Computed values

1. CoPd2Ni [R3m, rhombohedral]: EAM (force field) volume 13 Å³ per atom
2. Sc3GaO [Cmcm, orthorhombic]: PBEsol volume 16 Å³ per atom
3. Li3Ba3SbBi2 [P-62m, hexagonal]: r2SCAN volume 34 Å³ per atom
4. double perovskite Sr2InReO6: MACE-MPA-0 (machine-learned potential) volume 14 Å³ per atom
5. Cd2ZnS3 [Cc]: r2SCAN volume 23 Å³ per atom
6. K2PdZnCdCl8 [Cm, monoclinic]: PBEsol volume 25 Å³ per atom
7. NiPtLi12 [P2/m, monoclinic]: PBEsol volume 16 Å³ per atom
8. PdAu4Ag3 [I4/mmm, tetragonal]: r2SCAN volume 17 Å³ per atom
9. La3ScCo4Ge2Si2 [I4mm, tetragonal]: r2SCAN+rVV10 volume 19 Å³ per atom
10. LaNi2SbN [Cmcm, orthorhombic]: r2SCAN+rVV10 volume 16 Å³ per atom
11. HfZrAu2 [P4mm]: r2SCAN volume 20 Å³ per atom
12. Zr6Ru2LiZn3 [I4mm, tetragonal]: PBEsol volume 17 Å³ per atom